Calculated properties

Crystal, Case, Theory, Remark, Result
"thermal ALD of NiAl on Al-terminated NiAl(100) from NiCp(NO), then AlCl3, then H2", "doses: 10 Pa for 2 s then 100 Pa for 10 s then 100 Pa for 10 s, with 5 s purges", a mean-field microkinetic model on RPBE//rev-vdW-DF2 (worse than guessing on published processes), "this model missed its lab check; growth from the precursor alone may be false; the precursor already loosens a ligand as it lands; the model has no sink for the precursor's carbon, so any that stays limits growth; saturation is unsure, as dense layers rebuild the surface; no growth of NiAl, with solid AlN favoured; that may be false, as this functional puts deposition too far uphill", net Al growth per cycle (100 °C) 0.00 atoms/nm²; net Ni growth per cycle (100 °C) 0.00 atoms/nm²; net Al growth per cycle (300 °C) 0.0073 atoms/nm²; net Ni growth per cycle (300 °C) 0.0072 atoms/nm²
"thermal ALD of CuAl on Al/Cu-terminated η2-CuAl(001) (axes b < c < a) from Cu(dmap)2, then Al(CH3)2Cl, then H2", "doses: 10 Pa for 2 s then 100 Pa for 10 s then 100 Pa for 10 s, with 5 s purges, dmap: 1-dimethylamino-2-propoxide", a mean-field microkinetic model on rev-vdW-DF2 (worse than guessing on published processes), "this model missed its lab check; growth from the precursor alone may be false; the precursor already loosens a ligand as it lands; the model has no sink for the precursor's carbon, so any that stays limits growth; saturation is unsure, as dense layers rebuild the surface; by-products leave only because the model's crowding weakens their binding; self-limited growth, off the film's composition, with solid C favoured", net Al growth per cycle (100 °C) 0.00 atoms/nm²; net Cu growth per cycle (100 °C) 0.44 atoms/nm²